Compound & Symmetry & System & expt. & Theory & Remark & Result \\
\hline
MoWCrN$_3$ & P3m1 & - & - & MACE-MPA-0 (machine-learned potential) & - & VRH shear modulus G 167.3 GPa; Young's modulus (Voigt–Reuss–Hill average) 437.8 GPa; stiffness matrix element C11 599.1 GPa; stiffness matrix element C12 292.8 GPa; stiffness matrix element C13 227.5 GPa; stiffness matrix element C33 741.9 GPa \\
GeTiO3 & Pm-3m & - & - & SevenNet-l3i5 (machine-learned potential) & - & minimum optical phonon frequency ω$_{min}$ at the Γ point (imaginary modes negative) -282.7 cm-1 \\
r-boron nitride & R3m & - & BN (cubic, F-43m): shear modulus = 409 GPa; BN (phase not stated): Young's modulus = 33.9 GPa (ceramic, 296 K, hot-pressed, perpendicular orientation) & r2SCAN+rVV10 & - & VRH shear modulus G 101.9 GPa; Young's modulus (Voigt–Reuss–Hill average) 248.1 GPa; stiffness matrix element C11 933.7 GPa; stiffness matrix element C12 203.2 GPa; stiffness matrix element C13 -0.77 GPa \\
CdMgTe$_2$ & P3m1 & - & - & r2SCAN & without LO-TO splitting & highest optical phonon frequency at Γ 247 cm-1 \\
CdZnO$_2$ & P3m1 & - & - & HSE06 & - & calculated E$_g$ (direct) 1.467 eV \\
hexagonal manganese antimonide & - & - & ordered moment = 3.3 μB (NiAs type, powder, for Mn, 293 K, magnetic form factor extrapolated to zero scattering vector, neutron diffraction) & rSCAN & - & electronic DOS in a window of about ±0.2 eV centered on the Fermi energy 0.407 states/eV per atom; mean Fermi speed 5.765 10⁵ m/s; spin polarization around the Fermi energy 3.60 %; largest atomic spin magnetic moment 3.841 μB \\
B$_4$SbAs$_2$P & P$\bar{4}$2m & - & - & GFN1-xTB (tight binding) & without LO-TO splitting & highest optical phonon frequency at Γ 748 cm-1 \\
Ge2N2O & Imm2 & -3% uniaxial strain along [010] & - & PBEsol+D3(BJ) & doubtful & reciprocal of the direction-averaged inverse hole effective mass 1.488 mₑ \\